Bi$_2$Te$_3$ (R$\bar{3}$m), ε$_{biax}$ = -0.8% in the (0001) plane
functional: GFN1-xTB (tight binding)
lowest optical phonon at the zone centre (negative if imaginary): 45.66 cm⁻¹